When SiMe3(OH) adsorbed on bare Ru(0001) (adsorbed as the whole molecule, 0.99 per square nanometre) is calculated with r²SCAN+rVV10, the shortest bond from adsorbate O to surface Ru is 2.22 Å, the largest change in Si-O bond length on adsorption is 0.042 Å and the largest change in Si-C bond length on adsorption is -0.012 Å. We ran vdW-DF2 on CH3COOH/RuO<sub>2</sub>(110) (clean surface) (adsorbed as the whole molecule, 0.85 per square nanometre) (remark: at best metastable, as a reacted form is lower in r2SCAN+rVV10) and found that its shortest bond from adsorbate O to surface Ru is 2.15 Å.